DFT results

- gas-phase dissociative electron attachment e⁻ + GaCl2(iPr-amd) → GaCl2⁻ + iPr-amd, iPr-amd: N,N'-diisopropylacetamidinato: ωB97M-V//ωB97X-D3(BJ) (remark: not checked against measurements) 0 K thermochemical limit for the reaction 1.16 eV
- gas-phase dissociative electron attachment e⁻ + Nb(O)HEt2 → Nb(O)Et2 + H⁻: r2SCAN-D4//ωB97X-D3(BJ) (remark: not checked against measurements) 0 K thermochemical limit for the reaction 2.29 eV